DFT results

Formula & Symmetry & System & Functional & Remark & Relaxation volume (charge -2, Fermi level at the valence band top) [Å³] & Relaxation volume (charge -2, Fermi level at the conduction band bottom) [Å³] \\
\hline
HfSiO4 & I4_1/amd & complex of C substituting for O and an O monovacancy, in the energetically most favorable arrangement on its migration route & HSE & a rival form or path lies close; not checked against measurements & 5.3 & -2.6 \\